{"compound": "CaNaF4", "space_group": "C2/m", "method": "DFT-r2SCAN", "electron DOS mass mde [m_0]": 4.9, "effective density of states in the conduction band at 300 K [per cm³]": 2.7e+20, "hole effective mass mp* [m_0]": 1.3, "DOS effective mass m*_DOS (holes) [m_0]": 2.3, "valence-band effective DOS at 300 K [per cm³]": 8.6e+19, "energy separation to the next valence band of the same spin [eV]": 0.30}
{"compound": "MgCu2O4", "space_group": "I41/a", "method": "DFT-r2SCAN", "shear modulus of elasticity [GPa]": 71.0, "modulus of elasticity [GPa]": 183, "Poisson's ratio (μ)": 0.29, "mass density [g/cm3]": 5.33, "bulk modulus B [GPa]": 144, "universal anisotropy index (5G_V/GR + KV/KR − 6)": 0.45}
{"compound": "Cs8Fe2O7", "space_group": "P21/c", "method": "r2SCAN+U", "volume [Å3/atom]": 25}
{"compound": "CaCo3Rh3As4", "space_group": "P-6m2", "method": "DFT-r2SCAN", "remark": "metallic, and in good metals electrons carry most of the heat", "Pugh ratio (K/G)": 2.12, "longitudinal wave speed cL [km s⁻¹]": 5.51, "vt [km s⁻¹]": 2.96, "average elastic wave velocity vm [km s⁻¹]": 3.31, "Debye temp. [K]": 403, "minimal lattice thermal conductivity (k_min) [W/m-K]": 1.1}
{"compound": "C11H14BrNO3S", "space_group": "P-1", "method": "r2SCAN+rVV10", "C24 [GPa]": 1.1, "C25 [GPa]": 1.0, "C26 [GPa]": 2.0, "C34 [GPa]": -2.2, "C35 [GPa]": -2.5, "C36 [GPa]": -0.7}
{"compound": "Zn5CuPt4", "space_group": "P4/mmm", "method": "DFT-r2SCAN", "shear modulus of elasticity [GPa]": 60.9, "modulus of elasticity [GPa]": 164, "Poisson's ratio (μ)": 0.35, "mass density [g/cm3]": 14, "bulk modulus B [GPa]": 178, "universal anisotropy index (5G_V/GR + KV/KR − 6)": 1.8}
{"compound": "Al2AgCu2Ca", "space_group": "Cmmm", "method": "DFT-r2SCAN", "unscreened intraband plasma energy [eV]": 5.45, "lowest bare plasma energy over all polarisations [eV]": 3.95, "lowest bulk plasmon energy [eV]": 12.88, "plasmonic FOM (−Re ε/Im ε) at 633 nm": 0.57, "solar-weighted absorptance of an optically thick sample [%]": 34, "T_lum (film thickness 10 nm) [%]": 33}
{"compound": "Y5In2Ge", "space_group": "I4/mcm", "method": "DFT-r2SCAN", "average atomic basin volume of yttrium from Bader analysis [Å³]": 20.4, "average atomic basin volume of indium from Bader analysis [Å³]": 37.8, "average atomic basin volume of germanium from Bader analysis [Å³]": 41.6}
{"compound": "Sn4InCu3La2", "space_group": "P-4m2", "method": "DFT-r2SCAN", "mass density [g/cm3]": 7.66}
{"compound": "barium thiocyanate (Ba(SCN)2)", "space_group": "C2/c", "method": "DFT-r2SCAN", "magnitude of the S quadrupole coupling constant [MHz]": 35.9, "S NQR frequency ν_NQR (highest line) [MHz]": 17.9}
{"compound": "Sc3Mg3PdAu2", "space_group": "P-62m", "method": "DFT-r2SCAN", "electronic DOS at the Fermi energy [per eV per atom]": 0.95}
{"compound": "antimony arsenide (SbAs)", "space_group": "C2/m", "system": "recoil-free γ-ray resonance absorption by antimony-121", "method": "r2SCAN+rVV10", "Sb isomer shift relative to InSb [mm/s]": -2.84, "e²qQ for Sb [mm/s]": 7.61, "electric field gradient Vzz at Sb [×10²¹ V/m²]": -17.4, "EFG asymmetry parameter η at the Sb site": 0.19}